Computed values

HgZn₄Si₅As₁₀ (I4̄, tetragonal) | r²SCANh | calculated band gap in the presence of spin-orbit coupling 1.81 eV | density ρ 5.14 g/cm3 | energy relative to competing phases 9 meV per atom
RuN₃F₂ (C2/m, monoclinic), (001) surface plane | r²SCAN+rVV10 | ionization potential (IP) 5.86 eV
DyFe4Te4 (Cmmm) | r²SCAN (remark: 4f moments left out) | maximum local moment m_max 3.01 Bohr magnetons | volume magnetization μ0M 0.00 T | abs(P(EF)) 0.00 % | energy change from FM to the most stable non-FM ordering -11 meV per magnetic atom
bcc SF₆ (Im3̄m, cubic) | rev-vdW-DF2 | magnetic moment 0.00 Bohr magnetons per atom
Ra₂LuTaO₆ (Fm3̄m, cubic) | PBE0 | magnetic moment 0.00 Bohr magnetons per atom
LaTiRuO₆ (P6₃22, hexagonal) | r²SCAN+U | E_form -2.70 eV atom⁻¹
CaThH₄ (P4/mmm, tetragonal) | GGA-PBEsol | K0 67 GPa
LaBiO₄ (C2/c, monoclinic) | HSE | calculated direct gap Eg^dir 2.47 eV
NaInBiSb₃ (Pnma, orthorhombic) | r²SCAN | E_form -0.23 eV atom⁻¹
YVO₄ (I4₁/amd, tetragonal) | r²SCAN+U | energy released on reaction with ice 0.00 eV per molecule
Ga4Te5 (R32) | HSE | calculated direct gap Eg^dir 1.05 eV
ThHfN₂ (R3̄m, rhombohedral) | GGA-PBEsol | magnetic moment 0.00 Bohr magnetons per atom